First-principles data

| Formula | Space group | Theory | Formation energy [eV/atom] |
|---|---|---|---|
| ZnRuNb6 | No. 123 | r²SCAN | -0.06 |